Calculated properties

compound	symmetry	case	theory	remark	²⁷Al isotropic hyperfine coupling constant [MHz]	²⁷Al anisotropic hyperfine constant b (A∥ = a + 2b) [MHz]
alpha-alumina	R-3c	N_O defect, charge 0, spin 1/2, about C2 symmetry, nucleus: Al with 5 O at 1.86 to 2.00 Å and 1 N at 1.89 Å, 1.89 Å from the atom with the most spin, mean of 2 alike	HSE	the isotropic part lacks core polarization	-20.3	1.70
wurtzite AlN	P63mc	O on N's site next to a vacancy of Al, charge +1, spin 3/2, about Cs symmetry, nucleus: Al with 4 N at 1.87 to 1.88 Å, 1.88 Å from the atom with the most spin, mean of 2 alike, the lower in isotropic coupling's size of 2 such	DD-PBE0 on HSE06 geometries	a state with opposed spins is lower; the ground state is unsure; the isotropic part lacks core polarization	-9.34	0.38